Computed values

ordered FeSi4As1.5P2.5 (P1, No. 1), P1 atomic arrangement with 47% mixed pairs by HSEsol (remark: doubtful: it includes the strain energy of another functional's geometry) => energy measured from that of the P1 ordering with an unlike-pair fraction of 58% 4.793 meV atom⁻¹